Ca₃Rh₄Ge₄ (I4̄3m, no. 217) by DFT (r2SCAN) → net moment 0.00 μB per atom
SrLaMgTaO₆ (Pc, no. 7) by hybrid DFT (HSE06) → net moment 0.00 μB per atom